crystal	symmetry	case	method	remark	result
(11-20) TaVB4 surface	P6/mmm, #191	t_film = 4.6 Å	HSE12s	-	calculated band gap 0.00 eV
Co3Se4	I41/amd	Sb substituting for Se, 1 in 16	HSE06	doubtful: it includes the strain energy of another functional's geometry	substitution energy 0.70 eV
HgZn5S4Te2	R3	P substituting for S (site 1 of 2), 1 in 8	r²SCAN	-	substitution energy 1.97 eV
Zr3SeTe5	P3m1, #156	-	rVV10	-	near-Fermi-level density of states (DOS, window half-width ≈ 0.4 eV) 0.314 states/eV per atom
(10-10) HfZr2 surface	P6/mmm, #191	t_film = 4.3 Å	HISS	doubtful: it includes the strain energy of another functional's geometry	surface energy σ 2.17 J/m²
(10-10) RuB surface	P6_3/mmc, #194	t_film = 12.3 Å	HSE06	-	work function 5.13 eV
(10-10) NaLuSe2 surface	R-3m, #166	t_film = 10.4 Å	r²SCAN	-	work function 4.30 eV
Mg2Pd3As2	C2/m, #12	-	PBEsol	-	volume per atom 16.6 Å^3/atom
(010) KTlCdSnTe4 surface	I222, #23	t_film = 8.4 Å	PBEsol	-	conduction band minimum below the vacuum level 4.14 eV
Nb4Pd5	I4/mmm, #139	neutral missing niobium atom (v(Nb)), 27-atom supercell, Nb-rich conditions	r2SCAN+SOC	-	formation enthalpy 2.11 eV
RhPtGa4	P4/mmm, #123	substitutional lead impurity at the gallium site (Pb(Ga)), 1-in-16 replacement	PBEsol	-	near-Fermi-level density of states (DOS, window half-width ≈ 0.4 eV) 0.459 states/eV per atom
Cs2PtCl2Br2	Pmm2, #25	-	r2SCAN+D3(BJ)	-	ε(0) 4.6
FePd2Zn	P4/mmm	(110) surface, 7.8 Å film	r²SCAN	-	net spin moment 0.89 μB/atom
TlCu3Se2	-	(100) film, approximately 14 Å thick	HSE12s	-	calculated direct band gap 0.899 eV
KNa2Ag3P2	R-3m, #166	-	PBEsol	-	calculated width of the largest electronic gap close to E_F 0.512 eV; calculated occupied-unoccupied gap 0.512 eV
CdSn4Te5	I4/mmm, #139	neutral cadmium-on-tellurium antisite (Cd(Te)) (next to 4 Cd and 2 Sn), supercell size: 50 atoms, reference: pure elements	MS-B86bl	doubtful: it includes the strain energy of another functional's geometry	formation enthalpy 1.55 eV